First-principles data

ScTe in P6₃/mmc, at 3 GPa by r²SCAN → density of states within about 0.2 eV of the Fermi level 0.552 states/eV per atom
Ru2GaP in P4/mmm, on the lattice of Ru2AlP by r²SCAN → density of states within about 0.2 eV of the Fermi level 0.183 states/eV per atom, mean Fermi velocity 8.312 10⁵ m/s, Drude plasma energy (mean over directions) 6.357 eV, Drude plasma energy (in the basal plane) 6.820 eV, Drude plasma energy (along c) 5.311 eV, resistivity times mean free path, ρλ (mean over directions) 12.54 10⁻¹⁶ Ω m²
Cu₂Si in Cmcm by vdW-DF-cx → density of states within about 0.2 eV of the Fermi level 0.200 states/eV per atom, energy relative to the P-62m structure -13.24 meV/atom
Ag₆InSn in P-6m2 by GGA-PBEsol → density of states within about 0.2 eV of the Fermi level 0.296 states/eV per atom, shear modulus (Hill average) 31.68 GPa, Young's modulus (Hill average) 86.17 GPa, elastic constant C11 137.8 GPa, elastic constant C12 86.81 GPa, elastic constant C13 77.55 GPa
AlGaLaY in F-43m by HSE → density of states within about 0.2 eV of the Fermi level 0.324 states/eV per atom, mean Fermi velocity 6.202 10⁵ m/s
PdSnTe in F-43m by HSE → density of states within about 0.2 eV of the Fermi level 0.142 states/eV per atom, shear modulus (Hill average) 21.14 GPa, Young's modulus (Hill average) 58.08 GPa, elastic constant C11 118.1 GPa, elastic constant C12 55.99 GPa, elastic constant C44 16.27 GPa
Al₃Sc₂Zn in Pmm2 by r²SCAN → density of states within about 0.2 eV of the Fermi level 0.433 states/eV per atom, Drude plasma energy (mean over directions) 4.325 eV, resistivity times mean free path, ρλ (mean over directions) 15.64 10⁻¹⁶ Ω m²
Pt5Ge in C2/m by r²SCAN → density of states within about 0.2 eV of the Fermi level 0.789 states/eV per atom
HfSc₂Te₄ in Cmmm by GGA-PBEsol → density of states within about 0.2 eV of the Fermi level 0.566 states/eV per atom
CuNiSiSr in R3m, in the SrNiCuGa lattice by rVV10 → density of states within about 0.2 eV of the Fermi level 0.546 states/eV per atom, mean Fermi velocity 4.895 10⁵ m/s
C₄Hf₃Ta in I4/mmm by HSE → density of states within about 0.2 eV of the Fermi level 0.151 states/eV per atom
Co₂GaGe₂ in P-3m1 by TM → density of states within about 0.2 eV of the Fermi level 0.333 states/eV per atom